Simulation summary

Al8P3As5 [Cm], Cm atomic arrangement with 33% mixed pairs | PBE | E_rel (reference: Cm ordering, 46% unlike pairs) -0.026 meV per atom
In4NPAs2 [P1], Cm atomic arrangement with 54% mixed pairs | PET-OMat-S (machine-learned potential) | E_rel (reference: Cm ordering, 46% unlike pairs) -16.55 meV per atom
Al2GaInSb4 [P1], Cm atomic arrangement with 54% mixed pairs | r2SCAN+D3(BJ) (remark: doubtful: it includes the strain energy of another functional's geometry) | E_rel (reference: Cm ordering, 46% unlike pairs) 1.591 meV per atom
Sn4S3Se5 [Cm], Cm atomic arrangement with 50% mixed pairs | PBE+D3(BJ) | E_rel (reference: Cm ordering, 46% unlike pairs) 0.825 meV per atom
In2GaAlP4 [P1], P1 order with 58% unlike pairs | SevenNet-l3i5+D3(BJ) (machine-learned potential) | E_rel (reference: Cm ordering, 46% unlike pairs) -12.28 meV per atom
Hg4S2SeTe [P1], P1 atomic arrangement with 50% mixed pairs | Stillinger-Weber (force field) | E_rel (reference: Cm ordering, 46% unlike pairs) -3.113 meV per atom